{"formula": "monoclinic Ga2O3", "case": "complex of a Ga vacancy and Sn at the Ga position, charge -1, spin 1/2, on the Ga site with 4 O at a mean 1.84 Å and the Ga site with 4 O at a mean 1.84 Å, about Cs symmetry, nucleus: O with 3 Ga at 1.86 to 2.04 Å, 2.73 Å from the atom with the most spin, mean of 2 alike", "xc": "hybrid DFT (HSE06)", "remark": "this charge is never the stable one", "¹⁷O HFC principal value A_ii (lowest in magnitude) [MHz]": 1.63, "¹⁷O principal hyperfine coupling constant (middle by magnitude) [MHz]": 1.75, "¹⁷O principal hyperfine coupling constant (largest in magnitude) [MHz]": -13.6, "core-polarization contribution to the ¹⁷O isotropic hyperfine coupling constant [MHz]": 4.01}
{"formula": "hydroxylated wurtzite ZnO(10-10), with 3.0 terminal OH, 3.0 bridging OH and 3.0 H2O per nm²", "case": "C atom (in C5HF6O2; bonded to 3 F and C; one of 2 alike) of reacted hexafluoroacetylacetone (enol) (split into C5HF6O2 (on Zn) and H (on O)), coverage 0.75 per nm²", "xc": "r2SCAN ΔSCF on r2SCAN+rVV10 geometries", "remark": "not checked against measurements; other products may be lower", "C 1s core-level shift relative to C bonded to 3 F and C in gas-phase Hhfac, averaged over 2 such atoms [eV]": -1.64, "initial-state part of the C 1s shift (relative to C bonded to 3 F and C in gaseous Hhfac, a mean over 2 such atoms) [eV]": -0.53, "final-state (screening) part of the C 1s shift (relative to C bonded to 3 F and C in gaseous Hhfac, a mean over 2 such atoms) [eV]": -1.11}
{"formula": "a-InZnO (In:Zn = 1:2)", "case": "O atom (bonded to 1 In and 3 Zn; to 4 Zn without the defect; 2.81 Å from the defect) at an O vacancy holding one H (charge +1; as H on metal; the missing O was bonded to 2 In and 2 Zn; nearest metals Zn at 1.9 Å, In at 2.0 Å, Zn at 2.3 Å, In at 2.4 Å and Zn at 3.3 Å)", "xc": "DFT (r2SCAN)", "remark": "not checked against measurements; a learned potential made the glass; without the cell's charged background, about 0.2 eV higher per unit of positive charge; with the core hole its sign may differ", "O 1s XPS binding energy shift (initial-state approximation) referenced to the mean of all O sites in the defect-free film [eV]": 0.08, "defect-induced initial-state shift in the O 1s binding energy of the same atom [eV]": 0.16}
{"formula": "RuAl", "sg": "Pm-3m, cubic", "case": "vacancy-mediated migration of Ca, on Al's site, paired with a vacancy of Al", "xc": "RPBE on r2SCAN geometries", "remark": "not checked against measurements; the vacancy wasn't relaxed in its final electronic state; in the lowest pair an atom of Ru has filled the Al vacancy and left its own site empty", "vacancy–solute binding energy, positive for attraction [eV]": 0.70}
{"formula": "CHCCH adsorbed on the Ir(100) surface", "xc": "rev-vdW-DF2", "remark": "this method missed its lab check", "formation energy w.r.t. CH4(g) + H2(g) [eV]": 2.60}
{"formula": "initially bare Cu(110), then modified (added Cl: 11.2 per nm²)", "case": "recoil ejection of Cu from the surface, kick along the outward normal to the Cu atom, which has 3 Cu-Cu and 3 Cu-Cl bonds to the surface and lies 0.84 Å below the highest atom, 0.72 nm² cell at 0 K", "xc": "r2SCAN molecular dynamics", "remark": "this method missed its lab check on differences between elements' cohesive energies; from the kinematics of one elastic head-on hit from behind, so not a sputtering threshold", "minimum incident He ion energy to reach the recoil threshold [eV]": 21.2, "minimum incident Ne ion energy to reach the recoil threshold [eV]": 6.46, "minimum incident Ar ion energy to reach the recoil threshold [eV]": 4.99, "minimum incident Kr ion energy to reach the recoil threshold [eV]": 4.82, "minimum incident Xe ion energy to reach the recoil threshold [eV]": 5.38, "minimum electron kinetic energy needed to reach the recoil threshold [keV]": 122}
{"formula": "am-InGaZnO4 with a surface OH concentration of 6.9 per nm²", "case": "surface O atom (bonded to Zn and 2 Ga, and to Zr of the adsorbate; 0.5 Å below the adsorbate-free surface's top heavy atom) beside the adsorbed product of the step O-H* + O-Zr(C5H5)(NMe2)2* → (O)2Zr(C5H5)(NMe2)* + HNMe2 (earlier: ZrCp(NMe2)3 binds at O-H and loses NMe2 as HNMe2), coverage 0.86 per nm²", "xc": "PBEsol ΔSCF on r2SCAN+rVV10 geometries", "remark": "its lab check passed, but had no case like this; one small patch, and a learned potential made the glass; the surface is metastable, as it has a lower form; the product may have lower forms", "O 1s BE (vs. E_vac of the adsorbate-free surface, one-point calibration to experiment) [eV]": 535.64, "ΔBE(O 1s) vs. the substrate peak [eV]": 1.00}
{"formula": "amorphous indium gallium zinc oxide with an atomic ratio of In:Ga:Zn = 2:1:3", "case": "In atom (bonded to 5 O; 3.77 Å from the defect) at interstitial H (charge +1; as a hydroxyl; nearest metals Zn at 2.4 Å, Zn at 2.4 Å, In at 2.5 Å, In at 2.6 Å and In at 2.7 Å)", "xc": "DFT (r2SCAN)", "remark": "not checked against measurements; a learned potential made the glass; without the cell's charged background, about 0.2 eV higher per unit of positive charge; with the core hole its sign may differ", "In 1s XPS binding energy shift (initial-state approximation) referenced to the mean of all In sites in the defect-free film [eV]": 0.01, "defect-induced initial-state shift in the In 1s binding energy of the same atom [eV]": 0.11}
{"formula": "aqueous Si-Cl bond hydrolysis in the halogen-etched Si model cluster Si(SiH3)3-Cl", "case": "6 further explicit waters, in pure water, direct path with no adduct", "xc": "r2SCAN-D4/SMD//B3LYP-D4", "remark": "this method missed its lab check", "free energy of the pre-reaction complex with respect to the isolated reactants at 25 °C [kJ mol⁻¹]": 25.5, "activation free energy with respect to the isolated reactants at 25 °C (Si–Cl scission with Si–O formation and H transfer) [kJ mol⁻¹]": 33.9, "free energy of the product complex with respect to the isolated reactants at 25 °C [kJ mol⁻¹]": -10.0}
{"formula": "pristine tungsten (110) substrate", "case": "O atom (bonded to O, and to W of the surface) of intact adsorbed O2, coverage 0.88 per nm²", "xc": "PBEsol ΔSCF on r2SCAN+rVV10 geometries", "remark": "not checked against measurements; at best metastable, as a reacted form is lower", "XPS chemical shift of O 1s vs. O bonded to 2 H in H2O(g) (adsorbate-free surface work function added) [eV]": -2.19}
{"formula": "nitrogen on oxygen's site in a stack of monoclinic HfO2(010) sandwiched between TiN(001) electrodes with 3.7 more oxygen atoms per nm²", "case": "7.3 Å from the electrode's outer plane at interface 1, in the monoclinic HfO2, at a site bonded to 3 Hf, 9.4×10¹³ per cm²", "xc": "hybrid DFT (HSE06)", "remark": "one site in one model; not checked against measurements", "formation energy with the electron reservoir at the electrode Fermi level and N2 and O2 molecules as the atomic reservoirs [eV]": 3.93}
{"formula": "single Al adatom on bare rutile TiO2(110)", "case": "unreacted with the surface", "xc": "rev-vdW-DF2", "remark": "the same calculation in r2SCAN+rVV10 missed its lab check; an atom lies within the surface; the intact adatom is only metastable; the program warned about an electronic state; depends on the slab's thickness", "energy released on adsorbing a free atom from vacuum (positive if exothermic) [eV]": 4.66}
{"formula": "substitutional Hf on an In site near the amorphous HfO2/amorphous In3GaZn2O8 interface", "case": "2.4 Å into the amorphous In3GaZn2O8 from interface 1, at a site bonded to 6 O", "xc": "HISS", "remark": "one site in one model; shallow levels aren't counted", "q for E_VBM ≤ E_F ≤ E_CBM in a-In3GaZn2O8 [e]": 1}
{"formula": "clean, symmetrically dimerized (2×1) diamond(100) surface", "case": "C atom (in CH2AlCl; bonded to 2 H and Al, and to C of the surface) of reacted AlMe2Cl (split into CH2AlCl (on C), CH3 (on C) and H (on C)), coverage 0.99 per nm²", "xc": "HSE06 ΔSCF on r2SCAN+rVV10 geometries", "remark": "not checked against measurements; other products may be lower", "C 1s binding energy shift relative to C bonded to 3 H and Al in gas-phase AlMe2Cl [eV]": -0.59}
{"formula": "gaseous Ru(CH3)2F3", "xc": "r2SCAN-D4//ωB97X-D3(BJ)", "energy of the doublet relative to the quartet [kJ mol⁻¹]": 46.2}
{"formula": "antiparallel-stacked CaI2 bilayer (interlayer sliding, AbC AcB → AbC BaC)", "case": "sites lettered from the bottom, anions in capitals", "xc": "rev-vdW-DF2", "remark": "not checked against measurements; sensitive to the choice of valence shells", "E_b [meV/Å^2]": 10.91, "sliding energy barrier [meV per unit cell]": 16.66, "activation energy per unit area for layer sliding [meV/Å^2]": 0.967, "τ_max for interlayer sliding [MPa]": 191}
{"formula": "the aqueous cleavage of the Si-O bond of Si(OH)3-OC(O)CH3 (a cluster model of deposited SiO2) by acid hydrolysis with H3O⁺", "case": "3 further explicit waters, etchant at 1 mol/L, associative path", "xc": "ωB97M-V/C-PCM//B3LYP-D4", "remark": "this method missed its lab check; probably too high, as the hydronium must stay beside the bond", "ΔG‡ at 25 °C (maximum rise in G from the reactants or any prior minimum) [kJ mol⁻¹]": 63.6, "log10 of the pseudo-first-order Eyring rate constant per bond in s⁻¹ at 25 °C and 1 mol/L etchant": 1.7}
{"formula": "cubic BAs", "case": "complex of a B vacancy and an As antisite on the B site, in its lowest form at each charge", "xc": "hybrid DFT (HSE06)", "remark": "not checked against measurements", "lowest eigenvalue of the elastic dipole tensor in charge state -1, with the Fermi level at the VBM (positive for lattice expansion) [eV]": 6.3, "intermediate principal value of the elastic dipole tensor (positive = expansive) for charge state -1, Fermi level at the VBM [eV]": 12.4, "largest principal value of the elastic dipole tensor in charge state -1 with the Fermi level at the VBM (positive for lattice expansion) [eV]": 14.8}
{"formula": "zinc-blende GaAs", "sg": "F-43m", "case": "O on As's site next to O on As's site, charge +2, C2v symmetry, local vibrational mode: the 2nd highest of 6, shared by the defect's O and O", "xc": "DFT (r2SCAN)", "fractional contribution of one of the defect's two oxygen atoms to the kinetic energy of the mode": 0.46, "fraction of the mode's kinetic energy on the other of the two defect O atoms": 0.45, "fraction of the mode's kinetic energy on a Ga atom 1.99 Å from the defect's O atom": 0.04, "displacement angle θ relative to ⟨110⟩ (one O of the two in the defect) [deg]": 7}
{"formula": "one additional W atom in an amorphous borosilicate network with four B atoms per 15 Si atoms", "case": "charge +3, Fermi level at mid-gap, mean over cells' lowest sites", "xc": "DD-PBE0 on r2SCAN geometries", "remark": "not checked against measurements; the glass is a bond-switching model", "solution energy relative to a free tungsten atom [eV]": 0.75}
{"formula": "zinc-blende InSb", "case": "Mn at an interstitial site", "xc": "r2SCAN+rVV10 with HSE06 band edges", "remark": "a lower state may be missing; a further charge may be stable; this method missed its lab check", "maximum stable charge state, q_max [e]": 2, "lowest stable charge state q [e]": 1}
{"formula": "monoclinic ZrO2", "case": "complex of Nb at the Zr position and La at the Zr position, charge -1, spin 1/2, about C1 symmetry, nucleus: O with 3 Zr at 2.08 to 2.35 Å, 1 Nb at 2.25 Å and 1 O at 2.39 Å, 2.25 Å from the atom with the most spin", "xc": "hybrid DFT (HSE06)", "¹⁷O HFC principal value A_ii (lowest in magnitude) [MHz]": 2.18, "¹⁷O principal hyperfine coupling constant (middle by magnitude) [MHz]": 4.01, "¹⁷O principal hyperfine coupling constant (largest in magnitude) [MHz]": -6.00, "core-polarization contribution to the ¹⁷O isotropic hyperfine coupling constant [MHz]": 0.98}
{"formula": "Sr/Zr co-doped rocksalt AlN with 8.33% Sr and 8.33% Zr on the cation sites", "case": "stress-free, one quasi-random Al40Sr4Zr4N48 cell", "xc": "DFT-PBEsol", "remark": "not checked against measurements", "cell parameter a [angstrom]": 4.238}
{"formula": "GaN(10-10) with one NH2 on each surface Ga atom and one H on each surface N atom", "case": "Cl atom (bonded to Mo; Cl-Mo 2.32 Å) of intact adsorbed MoO2Cl2, coverage 1.01 per nm²", "xc": "PBEsol ΔSCF on r2SCAN+rVV10 geometries", "remark": "its lab check passed, but had no case like this", "Cl 2p3/2 BE (vs. E_vac of the adsorbate-free surface, one-point calibration to experiment) [eV]": 202.65}
{"formula": "an O vacancy in amorphous Sn-Zn oxide (Sn:Zn = 1:2)", "case": "mean over sites", "xc": "HSE06 (relaxed in HSE06)", "remark": "a learned potential made the glass; probably too shallow; leaves out levels buried in the valence band, so may be too shallow; some of its traps are shallow in r2SCAN, and may ionise in a larger cell", "occupied Kohn–Sham defect level relative to the CBM, q = 0 [eV]": -1.42}
{"formula": "amorphous Ga-Zn oxide (Ga:Zn = 1:1)", "case": "Ga atom (bonded to 4 O; 3.96 Å from the defect) at an O vacancy (charge 0; the missing O was bonded to 2 Ga and 1 Zn; nearest metals Ga at 1.5 Å, Ga at 1.7 Å, Zn at 2.5 Å, Ga at 3.5 Å and Ga at 3.8 Å)", "xc": "HSE06 on r2SCAN geometries", "remark": "such values missed their lab check; a learned potential made the glass", "C_Q(⁷¹Ga) [MHz]": -17.6}
{"formula": "(111) face of TiN with NH filling all positions of the missing next nitrogen layer", "case": "C atom (bonded to 3 H and Al; one of 3 alike) of intact adsorbed AlMe3, coverage 1.08 per nm²", "xc": "PBEsol ΔSCF on r2SCAN+rVV10 geometries", "remark": "not checked against measurements; an idealized termination; the hole is probably overscreened in this small cell", "vacuum-referenced C 1s BE shift (adsorbate-free substrate's work function added) from the vapor-phase AlMe3 value for C with bonds to 3 H and Al [eV]": -3.25}
{"formula": "monoclinic HfO2(001) bearing 7.6 bridging OH per nm² (hydroxylated)", "case": "reaction O-H* + O-SiH(NMe2)2* → (O)2SiH(NMe2)* + HNMe2 (later ligand exchange; following O-H* + SiH(NMe2)3 → O-SiH(NMe2)2* + HNMe2; the grafted Si is bonded to one O of the surface), 1.06 nm² cell", "xc": "r2SCAN+rVV10", "remark": "not checked against measurements", "reaction energy ΔE with the products at infinite separation [eV]": 1.04, "best-site reaction energy to the separated products [eV]": 0.24}
{"formula": "defect complex of an oxygen vacancy and an added hydrogen atom near the a-HfO2/a-Al2O3 heterointerface", "case": "0.9 Å into the amorphous HfO2 from interface 1", "xc": "hybrid DFT (HSE06)", "remark": "one site in one model; the passivant doesn't stay bonded at the defect", "total spin moment in charge state +2 [Bohr magnetons]": 1, "nearest-neighbour distance of the H atom (H–O), q = +2 [angstrom]": 0.978, "IAO-based partial atomic charge on H at total charge +2 [e]": 0.37, "largest atomic Hirshfeld spin population, on Hf, charge state +2 [Bohr magnetons]": 0.54}
{"formula": "pristine Mo(110) slab", "case": "band of the C-H stretch of CH3 bonded to C (the higher in wavenumber of 2 such; one mode per cell) at the reacting site before the step Et* + H* → C2H6 (earlier: C2H6 dissociates at a bond to H), 1.1 nm² cell", "xc": "r2SCAN+rVV10", "mean internuclear distance r of the bonds taking part in the stretch [angstrom]": 1.092, "longitudinal interatomic force constant (Cartesian IFC) of the bond [eV/Å²]": 30.4}
{"formula": "gas-phase conversion of SiCl(CH3)(OCH3)2 to SiCl(OCH3)3 via protonolysis by CH3OH with release of CH4", "xc": "ωB97X-D3(BJ)", "S(products) − S(reactants) at 298 K and 1 bar [J/(mol K)]": -36.5, "ΔZPVE from reactants to products [kJ mol⁻¹]": -1.2}
{"formula": "sapphire (Al2O3)", "case": "complex of Hf at the Al position and Ga at the Al position, charge -1, atom: O with 2 Al at 1.77 to 1.78 Å and 1 Hf at 2.03 Å, 2.0 Å from the defect", "xc": "PBEsol ΔSCF on r2SCAN geometries", "remark": "such values missed their lab check", "change in oxygen 1s binding energy from its perfect-crystal value [eV]": -1.53}